First-principles data

r²SCAN run on amorphous InGaZnO4, H atom (neighbours Ga at 2.09 Å (which has 3 O); nearest O at 2.67 and 2.75 Å; H at 0.774 Å) at an O vacancy holding two H (charge +1; as H2; the missing O was bonded to 2 In and 1 Ga; nearest metals In at 2.1 Å, Ga at 2.3 Å, In at 3.0 Å, Ga at 3.7 Å and Ga at 3.8 Å) (remark: not checked against measurements; a learned potential made the glass; it may ionize in a larger cell; this form is never the stable one in HSE06) finished: ¹H isotropic hyperfine coupling constant = -9.2 MHz, ¹H hyperfine coupling tensor principal component (smallest in magnitude) = 9.4 MHz, ¹H hyperfine coupling tensor principal component (intermediate in magnitude) = -18.5 MHz, largest-magnitude eigenvalue of the ¹H hyperfine matrix = -18.6 MHz
HSE06 on r2SCAN geometries run on amorphous phase of In-Ga-Zn-O with 1:3:2 cation stoichiometry, H atom (neighbours Zn at 1.64 Å (which has 3 O), Ga at 1.80 Å (4 O); nearest O at 2.51 and 2.56 Å) at an O vacancy holding one H (charge 0; as H on metal; the missing O was bonded to 1 In, 1 Ga and 2 Zn; nearest metals Ga at 1.6 Å, Zn at 1.9 Å, In at 2.6 Å, Zn at 2.6 Å and Zn at 3.6 Å) (remark: not checked against measurements; a learned potential made the glass; it may ionize in a larger cell; this form is never the stable one in HSE06) finished: ¹H isotropic hyperfine coupling constant = 6 MHz, ¹H hyperfine coupling tensor principal component (smallest in magnitude) = 4.7 MHz, ¹H hyperfine coupling tensor principal component (intermediate in magnitude) = 5.3 MHz, largest-magnitude eigenvalue of the ¹H hyperfine matrix = 8.2 MHz
LAK on r2SCAN geometries run on a-Ga-Zn-O (cation ratio Ga:Zn = 1:5), H atom (neighbours Zn at 1.77 Å (which has 4 O), Zn at 1.83 Å (3 O); nearest O at 2.49 and 2.50 Å) with the most spin in its sphere at interstitial H (charge 0; as H on metal; nearest metals Zn at 1.8 Å, Zn at 1.8 Å, Zn at 2.6 Å, Zn at 2.7 Å and Zn at 3.1 Å) (remark: a learned potential made the glass; the structure isn't a minimum in HSE06; this form is never the stable one in HSE06) finished: ¹H isotropic hyperfine coupling constant = 605 MHz, ¹H hyperfine coupling tensor principal component (smallest in magnitude) = 603 MHz, ¹H hyperfine coupling tensor principal component (intermediate in magnitude) = 605 MHz, largest-magnitude eigenvalue of the ¹H hyperfine matrix = 607 MHz
HSE06 on r2SCAN geometries run on a-Ga-Zn-O (cation ratio Ga:Zn = 1:1), H atom (neighbours Zn at 1.65 Å (which has 3 O), Zn at 1.73 Å (3 O); nearest O at 2.50 and 2.78 Å) at an O vacancy holding one H (charge 0; as H on metal; the missing O was bonded to 1 Ga and 3 Zn; nearest metals Zn at 1.7 Å, Zn at 2.0 Å, Ga at 2.2 Å, Zn at 2.3 Å and Ga at 3.3 Å) (remark: not checked against measurements; a learned potential made the glass; this form is never the stable one in HSE06) finished: ¹H isotropic hyperfine coupling constant = 6.7 MHz, ¹H hyperfine coupling tensor principal component (smallest in magnitude) = 5.4 MHz, ¹H hyperfine coupling tensor principal component (intermediate in magnitude) = 6.1 MHz, largest-magnitude eigenvalue of the ¹H hyperfine matrix = 8.6 MHz